PBEsol run on ordered Zr₀.₅Ti₀.₅Si (Pmmm, #47) finished: mass density = 5.123 g/cm³, average nearest-neighbor distance ⟨dNN⟩ = 2.695 Å, unit-cell edge length a = 3.762 Å, b-axis lattice constant = 3.860 Å, lattice parameter c = 4.357 Å, average nearest-neighbor distance around Si (CN = 12) = 2.828 Å